formula & symmetry & case & theory & calculated band gap [eV] \\
\hline
BaMoSe3 & Pm-3m & - & r2SCAN+rVV10 & 0.0 \\
AgLi2IrH6 & P-3m1 & +1% biaxial strain in the (0001) plane, other dimensions held & HSE06 hybrid DFT & 3.2 \\